{"formula": "AgBa3Tl2", "sg": "#65", "xc": "r²SCAN", "CIELAB lightness L*": 81, "CIELAB a*": -1, "color parameter b*": 5, "C*": 5}
{"formula": "Al2PtY", "sg": "#63", "xc": "r²SCAN", "CIELAB lightness L*": 79, "CIELAB a*": 1, "color parameter b*": 4, "C*": 4}
{"formula": "RhSnTb", "sg": "#189", "xc": "r²SCAN", "CIELAB lightness L*": 75, "CIELAB a*": -2, "color parameter b*": 1, "C*": 2}
{"formula": "MoSe6Ta2", "sg": "#12", "xc": "r2SCAN+rVV10", "CIELAB lightness L*": 68, "CIELAB a*": -4, "color parameter b*": 3, "C*": 5}
{"formula": "Cu3Sc", "sg": "#223", "xc": "r²SCAN", "CIELAB lightness L*": 85, "CIELAB a*": -2, "color parameter b*": 11, "C*": 12}
{"formula": "Ge3Rh2Sc3", "sg": "#63", "xc": "r²SCAN", "CIELAB lightness L*": 73, "CIELAB a*": 3, "color parameter b*": 0.00, "C*": 3}
{"formula": "GdSn3", "sg": "Pm-3m", "xc": "r²SCAN", "CIELAB lightness L*": 87, "CIELAB a*": -1, "color parameter b*": 1, "C*": 2}
{"formula": "Fe2Ga3Ti3", "sg": "#189", "xc": "r²SCAN", "CIELAB lightness L*": 78, "CIELAB a*": 1, "color parameter b*": 2, "C*": 2}
{"formula": "In2Rh4YZn", "sg": "#123", "xc": "r²SCAN", "CIELAB lightness L*": 76, "CIELAB a*": 6, "color parameter b*": -1, "C*": 6}
{"formula": "GeHf3P2", "sg": "#71", "xc": "r²SCAN", "CIELAB lightness L*": 71, "CIELAB a*": -1, "color parameter b*": -4, "C*": 4}
{"formula": "Cu2Au6Ge", "sg": "C2/m", "xc": "r²SCAN", "CIELAB lightness L*": 84, "CIELAB a*": 3, "color parameter b*": 6, "C*": 7}
{"formula": "CuPt3Rh4", "sg": "#12", "xc": "r²SCAN", "CIELAB lightness L*": 90, "CIELAB a*": 0.00, "color parameter b*": 3, "C*": 3}
{"formula": "AgAl3Pt4Y2", "sg": "#115", "xc": "r²SCAN", "CIELAB lightness L*": 80, "CIELAB a*": -1, "color parameter b*": 16, "C*": 16}
{"formula": "HfIr2Mg", "sg": "#123", "xc": "r²SCAN", "CIELAB lightness L*": 79, "CIELAB a*": -3, "color parameter b*": 6, "C*": 7}
{"formula": "Bi5Pd2Sr4", "sg": "#10", "xc": "r2SCAN+rVV10", "CIELAB lightness L*": 74, "CIELAB a*": 0.00, "color parameter b*": -3, "C*": 3}
{"formula": "BaCuMgSe3", "sg": "#63", "xc": "r²SCAN", "CIELAB lightness L*": 42, "CIELAB a*": -6, "color parameter b*": -10, "C*": 11}